{"compound": "wurtzite GaN", "space_group": "P63mc", "system": "interstitial Ti, charge +2, spin 1, about C3v symmetry, nucleus: Ga with 4 N at 1.90 to 2.03 Å and 1 Ti at 2.65 Å, 2.65 Å from the atom with the most spin, mean of 3 alike", "method": "DD-PBE0 on HSE06 geometries", "remark": "the sign means little, as η is near 1", "C_Q(⁶⁹Ga) [MHz]": 27.9}
{"compound": "InGaZnO₄", "space_group": "P2/m", "system": "Ga vacancy neighboring H in an interstitial position, Ga and Zn ordered in rows, charge -1, spin 1/2, about C1 symmetry, nucleus: Ga with 5 O at 1.86 to 2.18 Å, 1.89 Å from the atom with the most spin", "method": "PBEsol on HSE06 geometries", "remark": "this charge is never the stable one", "C_Q(⁶⁹Ga) [MHz]": -9.61, "Voronoi spin population of the atom [electrons]": -0.006}
{"compound": "beta-Ga₂O₃", "space_group": "C2/m", "system": "substitutional As impurity at the O site, charge +2, spin 1/2, on the O site with 3 Ga at a mean 1.91 Å, about C1 symmetry, nucleus: Ga with 3 O at 1.80 to 1.84 Å and 1 As at 2.31 Å, 2.31 Å from the atom with the most spin", "method": "DD-PBE0 on HSE06 geometries", "remark": "this charge is never the stable one", "C_Q(⁶⁹Ga) [MHz]": 22.6, "Voronoi spin population of the atom [electrons]": 0.005}
{"compound": "alpha-quartz SiO₂", "system": "substitutional Ga impurity at the Si site neighboring H in an interstitial position, charge -1, spin 1/2, about C1 symmetry, nucleus: Ga with 3 O at 1.82 to 1.93 Å, part of the defect and with the most spin", "method": "PBEsol on HSE06 geometries", "remark": "this charge is never the stable one", "C_Q(⁶⁹Ga) [MHz]": 20.5, "Voronoi spin population of the atom [electrons]": 0.511}
{"compound": "rutile SnO₂", "system": "substitutional Ga impurity at the Sn site, charge 0, spin 1/2, about C2v symmetry, nucleus: Ga with 6 O at 1.90 to 2.20 Å, part of the defect, 2.2 Å from the atom with the most spin", "method": "HSE06", "C_Q(⁶⁹Ga) [MHz]": -10.3, "η": 0.05, "Voronoi spin population of the atom [electrons]": -0.006, "spin-up minus spin-down s occupation in the atom's PAW sphere [electrons]": -0.002, "p-projected spin magnetization within the atom's PAW sphere [electrons]": -0.004, "d contribution to the site's PAW-sphere spin magnetisation [electrons]": -0.002}